Computed values

atomic Cl adsorbed on Si-terminated CoSi2(111) precovered with 4.0 (Cp) per nm², 1.49 nm² cell by rev-vdW-DF2 (remark: the surface itself rearranges; the layer rearranges into a lower form than its reference) → q_Bader(ads) -0.72 e, work function change upon adsorption, ΔΦ 0.04 eV, largest harmonic frequency of the adsorbed species 262 cm^-1